Calculated properties

- (111) cubic TeS$_3$ surface (Im$\bar{3}$m), 9.6-Å-thick slab: GGA-PBEsol electron affinity 5.24 eV
- trigonal MoSiC$_2$ (P3m1), neutral Si-site vacancy (V$_{Si}$) (site 1 of 2), calculated in a cell of 32 atoms: r²SCAN density of states within about 0.4 eV of the Fermi level 0.400 states/eV per atom
- rhombohedral NaNCO (R3m), Hg at the Na position (Hg$_{Na}$), site fraction 1/8: GGA-PBE net spin moment of the cell 0.996 μB, largest spin moment on one atom 0.693 μB
- In2Ga2PAs3 (R3m), Ge substituting for As (next to 1 Ga and 3 In), 8.33% Ge: GGA-PBEsol (remark: doubtful: the moment doesn't fit the electron count, so bands are partly filled on this k-mesh) net spin moment of the cell 0.633 μB, largest spin moment on one atom 0.112 μB
- (001) orthorhombic MgAg$_2$ surface (Immm), 4.4-Å-thick slab: PBE+SOC density of states within about 0.2 eV of the Fermi level 0.359 states/eV per atom
- (010) orthorhombic LiGaS$_2$ surface (Pna2$_1$), 15.8-Å-thick slab: r²SCAN ionization potential 6.65 eV
- (100) tetragonal YSc$_2$InN$_4$ surface (I$\bar{4}$m2), 6.9-Å-thick slab: GGA-PBEsol electron affinity 2.90 eV
- orthorhombic BaSrHfTiO$_6$ (Pmmm): vdW-DF-cx formation energy -3.58 eV/atom
- (11$\bar{2}$0) rhombohedral TiTaC$_2$ surface (R$\bar{3}$m), 4.6-Å-thick slab: GGA-PBEsol surface energy 3.95 J/m2
- Ti2Pt2GeSi (P-4m2), Ta substituting for Ti (site 1 of 2), under -0.75% of biaxial strain in the (001) plane, 25% Ta: GGA-PBEsol lattice constant a 4.124 Å, lattice constant c 6.014 Å, mean distance from the doped site to its 4 nearest neighbours 2.534 Å, change in volume per atom 1.235 %
- (010) monoclinic Pb$_2$O$_3$ surface (P2$_1$/c), 11.5-Å-thick slab: GGA-PBE ionization potential 5.03 eV
- (100) tetragonal SrSnP surface (P4/nmm), 6.5-Å-thick slab: PET-OMAD-S (machine-learned potential) surface energy 0.72 J/m2